{"compound": "Cs3S4Sb", "space_group": "P-42_1c", "method": "DFT-r2SCAN", "crystal density [g/cc]": 3.53, "atomisation energy per atom [eV atom⁻¹]": 3.14}
{"compound": "FOSb", "space_group": "P2_12_12_1", "method": "DFT-r2SCAN", "formation energy per atom [eV atom⁻¹]": -1.9}
{"compound": "SrCa2Ti2O7", "space_group": "Cmc21", "method": "DFT-r2SCAN", "magnetization M [Bohr magnetons per atom]": 0.0}
{"compound": "BLiO2", "space_group": "Pnma", "method": "r2SCAN+rVV10", "magnetization M [Bohr magnetons per atom]": 0.0}
{"compound": "Ni2RuTa2", "space_group": "I4/mmm", "method": "DFT-r2SCAN", "V/N [Å³/atom]": 14}
{"compound": "SrTaO2N", "space_group": "P4/mbm", "method": "DFT-PBE", "crystal density [g/cc]": 7.89, "formation energy ΔE_cp relative to the most competing phases [meV per atom]": 51, "atomisation energy per atom [eV atom⁻¹]": 6.60}
{"compound": "ClF7Sn2", "space_group": "P-4m2", "method": "r2SCAN+rVV10", "V/N [Å³/atom]": 17}
{"compound": "KC2N3", "space_group": "Cm", "method": "r2SCAN+rVV10", "magnetization M [Bohr magnetons per atom]": 0.0}